DFT results

At the r2SCAN level, an O atom (bonded to 1 In, 1 Ga and 2 Zn; 2.66 Å from the defect) at interstitial H (charge +1; as a hydroxyl; nearest metals In at 2.6 Å, In at 2.6 Å, In at 2.7 Å, Ga at 2.8 Å and Ga at 2.9 Å) in amorphous In-Ga-Zn oxide (In:Ga:Zn = 3:1:2) (remark: not checked against measurements; a learned potential made the glass; without the cell's charged background, about 0.2 eV higher per unit of positive charge; with the core hole its sign may differ) shows an initial-state contribution to the O 1s binding energy shift from the average over O atoms in the defect-free film of 0.43 eV and a ΔEB(O 1s, initial state) with respect to the same site in the defect-free cell of -0.40 eV.
According to r2SCAN, an O atom (bonded to 4 Zn; to 5 Zn without the defect; 2.62 Å from the defect) at an O vacancy holding one H (charge +1; as H on metal; the missing O was bonded to 4 Zn; nearest metals Zn at 2.0 Å, Zn at 2.1 Å, Zn at 2.2 Å, Zn at 2.6 Å and Zn at 3.6 Å) in amorphous In-Zn-O with In:Zn = 1:5 (remark: not checked against measurements; a learned potential made the glass; includes a lasting rearrangement of the glass; without the cell's charged background, about 0.2 eV higher per unit of positive charge; with the core hole its sign may differ) has an initial-state contribution to the O 1s binding energy shift from the average over O atoms in the defect-free film of 0.16 eV and a ΔEB(O 1s, initial state) with respect to the same site in the defect-free cell of -0.04 eV.
According to r2SCAN, an O atom (bonded to 2 In and 1 Ga; 3.14 Å from the defect) at an O vacancy holding one H (charge -1; as H on metal; the missing O was bonded to 1 In, 1 Ga and 1 Zn; nearest metals In at 2.0 Å, Zn at 2.0 Å, Ga at 2.0 Å, Ga at 3.0 Å and Zn at 3.7 Å) in amorphous InGaZnO4 of low density (4.75 g/cm³) (remark: not checked against measurements; a learned potential made the glass; it may ionize in a larger cell; metals trap two of the electrons, and in HSE06 such forms are almost never as stable as charge +1; without the cell's charged background, about 0.2 eV higher per unit of positive charge; with the core hole its sign may differ) has an initial-state contribution to the O 1s binding energy shift from the average over O atoms in the defect-free film of -0.22 eV and a ΔEB(O 1s, initial state) with respect to the same site in the defect-free cell of -0.11 eV.
According to r2SCAN, an O atom (bonded to 4 Zn; 1.99 Å from the defect) at interstitial H (charge -1; as a hydroxyl; nearest metals Zn at 2.3 Å, Zn at 2.4 Å, Ga at 2.5 Å, Zn at 2.5 Å and Zn at 2.6 Å) in amorphous Ga-Zn-O with Ga:Zn = 1:5 (remark: not checked against measurements; a learned potential made the glass; it may ionize in a larger cell; metals trap two of the electrons, and in HSE06 such forms are almost never as stable as charge +1; includes a lasting rearrangement of the glass; without the cell's charged background, about 0.2 eV higher per unit of positive charge; with the core hole its sign may differ) has an initial-state contribution to the O 1s binding energy shift from the average over O atoms in the defect-free film of -0.06 eV and a ΔEB(O 1s, initial state) with respect to the same site in the defect-free cell of -0.02 eV.
At the r2SCAN level, an O atom (bonded to 1 In and 2 Zn; to 2 In and 2 Zn without the defect; 2.84 Å from the defect) at an O vacancy holding one H (charge +1; as H on metal; the missing O was bonded to 1 In and 3 Zn; nearest metals Zn at 2.0 Å, Zn at 2.1 Å, Zn at 2.4 Å, In at 2.5 Å and In at 3.0 Å) in amorphous In-Ga-Zn oxide (In:Ga:Zn = 3:1:1) (remark: not checked against measurements; a learned potential made the glass; without the cell's charged background, about 0.2 eV higher per unit of positive charge; with the core hole its sign may differ) shows an initial-state contribution to the O 1s binding energy shift from the average over O atoms in the defect-free film of -0.06 eV and a ΔEB(O 1s, initial state) with respect to the same site in the defect-free cell of 0.08 eV.
At the r2SCAN level, an O atom (bonded to 1 In, 1 Ga and 2 Zn; 3.89 Å from the defect) at an O vacancy (charge +2; the missing O was bonded to 1 In, 1 Ga and 1 Zn; nearest metals Zn at 2.1 Å, Ga at 2.7 Å, In at 2.9 Å, Zn at 3.4 Å and Ga at 3.5 Å) in amorphous 1:2:1 indium-gallium-zinc oxide (remark: not checked against measurements; a learned potential made the glass; includes a lasting rearrangement of the glass; without the cell's charged background, about 0.2 eV higher per unit of positive charge; with the core hole its sign may differ) shows an initial-state contribution to the O 1s binding energy shift from the average over O atoms in the defect-free film of 0.04 eV and a ΔEB(O 1s, initial state) with respect to the same site in the defect-free cell of -0.17 eV.
According to r2SCAN, an O atom (bonded to 4 In; 3.13 Å from the defect) at an O vacancy (charge +2; the missing O was bonded to 2 In and 1 Zn; nearest metals In at 2.2 Å, Zn at 2.4 Å, In at 2.4 Å, In at 3.1 Å and Zn at 3.2 Å) in amorphous In-Ga-Zn oxide (In:Ga:Zn = 2:1:1) (remark: not checked against measurements; a learned potential made the glass; without the cell's charged background, about 0.2 eV higher per unit of positive charge; with the core hole its sign may differ) has an initial-state contribution to the O 1s binding energy shift from the average over O atoms in the defect-free film of 0.27 eV and a ΔEB(O 1s, initial state) with respect to the same site in the defect-free cell of -0.08 eV.
At the r2SCAN level, an O atom (bonded to 2 Ga and 1 Zn; 2.82 Å from the defect) at an O vacancy holding one H (charge +1; as H on metal; the missing O was bonded to 3 Ga; nearest metals Ga at 1.8 Å, Ga at 2.0 Å, Ga at 2.3 Å, Ga at 3.3 Å and Zn at 3.4 Å) in amorphous Ga-Zn-O with Ga:Zn = 2:1 (remark: not checked against measurements; a learned potential made the glass; without the cell's charged background, about 0.2 eV higher per unit of positive charge; with the core hole its sign may differ) shows an initial-state contribution to the O 1s binding energy shift from the average over O atoms in the defect-free film of -0.44 eV and a ΔEB(O 1s, initial state) with respect to the same site in the defect-free cell of 0.08 eV.
According to r2SCAN, an O atom (bonded to 1 In, 1 Ga and 1 Zn; to 1 In, 2 Ga and 1 Zn without the defect; 3.12 Å from the defect) at an O vacancy (charge 0; the missing O was bonded to 3 In and 1 Ga; nearest metals Ga at 1.7 Å, In at 2.2 Å, In at 2.5 Å, In at 2.6 Å and Zn at 3.1 Å) in amorphous 1:3:2 indium-gallium-zinc oxide (remark: not checked against measurements; a learned potential made the glass; with the core hole its sign may differ) has an initial-state contribution to the O 1s binding energy shift from the average over O atoms in the defect-free film of 0.49 eV and a ΔEB(O 1s, initial state) with respect to the same site in the defect-free cell of -0.05 eV.
At the r2SCAN level, an O atom (bonded to 1 Ga and 2 Zn; 3.81 Å from the defect) at an O vacancy holding two H (charge 0; as two H on metals; the missing O was bonded to 2 In and 2 Zn; nearest metals Zn at 2.1 Å, Zn at 2.2 Å, In at 2.2 Å, In at 2.5 Å and Zn at 3.5 Å) in amorphous In-Ga-Zn oxide (In:Ga:Zn = 1:1:2) (remark: not checked against measurements; a learned potential made the glass; with the core hole its sign may differ) shows an initial-state contribution to the O 1s binding energy shift from the average over O atoms in the defect-free film of -0.28 eV and a ΔEB(O 1s, initial state) with respect to the same site in the defect-free cell of -0.11 eV.
According to r2SCAN, an O atom (bonded to 1 In and 2 Ga; 3.98 Å from the defect) at interstitial H (charge -1; as a hydroxyl; nearest metals Zn at 2.5 Å, Ga at 2.5 Å, In at 2.8 Å, Zn at 2.8 Å and In at 3.0 Å) in amorphous In-Ga-Zn oxide (In:Ga:Zn = 2:2:1) (remark: not checked against measurements; a learned potential made the glass; metals trap two of the electrons, and in HSE06 such forms are almost never as stable as charge +1; without the cell's charged background, about 0.2 eV higher per unit of positive charge; with the core hole its sign may differ) has an initial-state contribution to the O 1s binding energy shift from the average over O atoms in the defect-free film of 0.11 eV and a ΔEB(O 1s, initial state) with respect to the same site in the defect-free cell of 0.16 eV.
According to r2SCAN, an O atom (bonded to 3 Ga; 2.77 Å from the defect) at interstitial H (charge -1; as H on metal; nearest metals Ga at 1.7 Å, Ga at 2.0 Å, Ga at 2.2 Å, Ga at 2.7 Å and Ga at 2.9 Å) in amorphous Ga-Zn-O with Ga:Zn = 5:1 (remark: not checked against measurements; a learned potential made the glass; usually not the lowest form at this charge; without the cell's charged background, about 0.2 eV higher per unit of positive charge; with the core hole its sign may differ) has an initial-state contribution to the O 1s binding energy shift from the average over O atoms in the defect-free film of -0.04 eV and a ΔEB(O 1s, initial state) with respect to the same site in the defect-free cell of -0.03 eV.